Heusler MnRh2Sn (Fm-3m) by DFT-PBEsol -> lowest Γ-point phonon frequency excluding acoustic modes (imaginary reported as negative) 160.5 cm⁻¹